We ran r2SCAN on Cd2TeSe (space group Cm) and found that its calculated minimum direct band gap is 0.926 eV.
We ran rev-vdW-DF2 on WMoS2Se2 (space group P-6m2) (+1.2% biaxial strain in the (0001) plane) and found that its strain energy Es is 4.398 meV per atom and its half-trace of the in-plane stress tensor (compression negative) is 2.937 GPa.